MgCdS<sub>2</sub>, film with its surfaces parallel to the (11-20) planes, about 8 Å thick ({110} on the underlying cubic axes), with Se for the outermost S by DFT (PBEsol) -> electron affinity 3.95 eV